crystal	system	method	remark	result
planar-constrained hexagonal h-AlN with 25% of the cations replaced by Ca and 25% by Ge	fully relaxed, single Al24Ca12Ge12N48 SQS	HSE06 on r²SCAN+rVV10 geometries	this method missed its lab check	theoretical energy gap (counting any defect levels) 2.08 eV
monoclinic (P21/c) ZrO2 with Ca on 6.25% of the cation sites and compensating vacancies on 3.12% of the O sites	clamped to the polar phase's (001) plane at +2% biaxial strain, in its own lowest orientation, one quasi-random Zr30Ca2O62 cell	HSE06 on r²SCAN+rVV10 geometries	not checked against measurements	theoretical energy gap (counting any defect levels) 4.95 eV
TiO2 in the rutile structure with Ti partially replaced by Ga and Sb (1 and 1, respectively, in 16 formula units)	lowest-energy ordering among those sampled, stress-free cell, SG Fmm2	HSE06 on r²SCAN+rVV10 geometries	not checked against measurements	theoretical energy gap 3.36 eV
perovskite modification of KNbO3	(110) thin film, biaxial ε = -2%, SG Amm2	DD-PBE0 on r²SCAN+rVV10 geometries	not checked against measurements	theoretical energy gap 3.45 eV
planar-constrained hexagonal h-AlN with 12.5% of the cations replaced by Ga and 12.5% by Y	fully relaxed, single Al36Ga6Y6N48 SQS	r²SCAN	the same calculation in HSE06 missed its lab check	theoretical energy gap (counting any defect levels) 2.88 eV
tetragonal (P42/nmc) HfO2 with Sr on 3.12% of the cation sites, compensating vacancies on 1.56% of the O sites and uncompensated vacancies on 1.56% of the O sites	stress-free, one quasi-random Hf31SrO62 cell	HSE06 on r²SCAN+rVV10 geometries	not checked against measurements; the tetragonal cell is distorted, and is tetragonal only on average	theoretical energy gap (counting any defect levels) 2.62 eV
monoclinic Hf0.5Zr0.5O2 of space group P21/c doped with Sc at a 6.25% cation-site fraction and H at a 3.12% anion-site fraction	fully relaxed, single Hf15Zr15Sc2O62H2 SQS	r²SCAN+rVV10	not checked against measurements	theoretical energy gap (counting any defect levels) 4.37 eV
polar orthorhombic (space group No. 29) Hf0.5Zr0.5O2 co-substituted with Al (3.12% of cation sites) and Gd (3.12% of cation sites) plus compensating O-site vacancies (1.56% of O sites)	unstressed, one Hf15Zr15AlGdO63 SQS, uniform polarization inversion, polar → tetragonal → reversed polar	HSE06 on r²SCAN+rVV10 geometries	4f levels left out	theoretical energy gap (at the transition state) 5.53 eV
polar orthorhombic (Pca21) Hf0.5Zr0.5O2 with Mg on 3.12% of the cation sites, compensating vacancies on 1.56% of the O sites and uncompensated vacancies on 1.56% of the O sites	stress-free, one quasi-random Zr16Hf15MgO62 cell, uniform polarization reversal with the polar and spacer layers swapping roles	HSE06 on r²SCAN+rVV10 geometries	-	theoretical energy gap (at the transition state) 2.21 eV
periodic (110) heterostructure of alternating SrTiO3 and SrHfO3 perovskite layers	1/3 cation-layer sequence, zero stress, sp. gr. P21	HSE06 on r²SCAN+rVV10 geometries	not checked against measurements	theoretical energy gap 4.89 eV
perovskite CaTiO3 with 2 Er substituting for Ti and 1 O vacancy per 8 formula units	lowest in energy of the arrangements tried, cell shape and volume relaxed, space group P1	HSE06 on r²SCAN+rVV10 geometries	not checked against measurements; 4f levels left out	theoretical energy gap 4.78 eV
polar orthorhombic (Pca21) ZrO2	(101) film at +3% biaxial strain	LDA	not checked against measurements	theoretical energy gap 3.74 eV